We ran r2SCAN on PdRh2Sc6 in No. 69 and found that its local magnetic moment on Rh is 0.12 Bohr magnetons and its local magnetic moment on Pd is 0.09 Bohr magnetons. When Al2Co6Hf3 in No. 229 is calculated with r2SCAN, the local magnetic moment on Hf is -0.20 Bohr magnetons, the local magnetic moment on Co is 1.09 Bohr magnetons and the local magnetic moment on Al is -0.06 Bohr magnetons. We ran r2SCAN on CrNa2Sb2S6 in No. 12 and found that its local magnetic moment on Cr is 2.65 Bohr magnetons and its local magnetic moment on Sb is -0.03 Bohr magnetons. When HfCrTe4 in No. 10 is calculated with r2SCAN+rVV10, the local magnetic moment on Cr is 3.03 Bohr magnetons. When TiSr2F7 in No. 14 is calculated with r2SCAN+U, the local magnetic moment on Ti is 0.73 Bohr magnetons. We ran r2SCAN+rVV10 on FeCoRb2S4 in No. 70 and found that its local magnetic moment on Co is -2.12 Bohr magnetons and its local magnetic moment on Fe is 3.15 Bohr magnetons. We ran r2SCAN on HfCo4Ge2 in P42/mnm and found that its local magnetic moment on Co is 1.67 Bohr magnetons. When SnInTi6 in No. 200 is calculated with r2SCAN, the local magnetic moment on Ti is 0.82 Bohr magnetons and the local magnetic moment on Sn is -0.05 Bohr magnetons. We ran r2SCAN on Ir9CoCr2 in No. 123 and found that its local magnetic moment on Cr is 2.36 Bohr magnetons and its local magnetic moment on Co is -1.95 Bohr magnetons. When Mn3Fe2RhAs3 in Amm2 is calculated with r2SCAN, the local magnetic moment on Fe is 1.93 Bohr magnetons. When Mn3HfB2 in No. 191 is calculated with r2SCAN, the local magnetic moment on Hf is -0.30 Bohr magnetons, the local magnetic moment on Mn is 2.05 Bohr magnetons and the local magnetic moment on B is -0.16 Bohr magnetons. We ran r2SCAN on Ni6Fe3Cr in No. 11 and found that its local magnetic moment on Cr is 2.42 Bohr magnetons. When Hg3MnS2F6 in P-3m1 is calculated with r2SCAN+U+rVV10, the local magnetic moment on Mn is 2.51 Bohr magnetons. We ran r2SCAN on RhAlO2 in No. 194 and found that its local magnetic moment on Rh is 0.27 Bohr magnetons. We ran r2SCAN+U on Ni2CaO4 in No. 63 and found that its local magnetic moment on Ni is 1.14 Bohr magnetons. When Rb2KCmF6 in P21/c is calculated with r2SCAN, the μCm is 6.36 Bohr magnetons.